First-principles data

ScSe3Si (#148) by rVV10 => volume 24.8 Å³/atom